DFT-HSE06 gives magnesium replacing germanium in hexagonal Mn3Ge in P6_3/mmc (1 of 6 replaced) (remark: doubtful: it includes the strain energy of another functional's geometry) a substitutional energy of 2.16 eV.
DFT-r2SCAN predicts that selenium replacing sulfur (site 2 of 3) in Cr5S8 in C2/m (1 of 16 replaced) (remark: not the ground state) has a substitutional energy of 0.35 eV.
optB88-vdW gives Sb substituting for Nb in NbTe5 in Cmcm (1 in 6) (remark: doubtful: it includes the strain energy of another functional's geometry) a substitutional energy of 1.84 eV.
PET-MAD-S 1.6 (machine-learned potential) predicts that tellurium replacing arsenic (site 3 of 3) in Al6As5Sb in P-4m2 (1 of 20 replaced) has a substitutional energy of 0.29 eV.
SCAN+rVV10 gives cadmium replacing tin (8-fold site) in YMn6Ga2Sn4 in P6/mmm (1 of 12 replaced) (remark: doubtful: it includes the strain energy of another functional's geometry) a substitutional energy of 0.91 eV.
SG4 gives gold replacing silver (site 1 of 2) in TiAg3Zn12 in P4/mmm (1 of 6 replaced) (remark: doubtful: it includes the strain energy of another functional's geometry) a substitutional energy of -0.40 eV.
DFT-r2SCAN predicts that tin replacing hafnium (13-fold site) in Hf5Te4 in I4/m (1 of 15 replaced) has a substitutional energy of 2.08 eV.
DFT-HSE06 predicts that antimony replacing selenium in Rb2Cd2OSe2 in C2/m (1 of 8 replaced) (remark: doubtful: it includes the strain energy of another functional's geometry) has a substitutional energy of 2.74 eV.
DFT-PBEsol gives silicon replacing boron in CdB2GeO6 in R-3 (1 of 8 replaced) a substitutional energy of 1.76 eV.
DFT-r2SCAN gives tin replacing germanium (4-fold site) in Ge2TeS2 in Cc (1 of 12 replaced) a substitutional energy of -0.14 eV.
DFT-HSE06 gives silicon replacing antimony (site 7 of 8) in In3AlSb4 in Cm (1 of 16 replaced) a substitutional energy of 1.42 eV.
DFT-PBEsol gives Ga substituting for Si (site 2 of 4) in Pd3NiSi4 in Pm (1 in 16) a substitutional energy of -0.15 eV.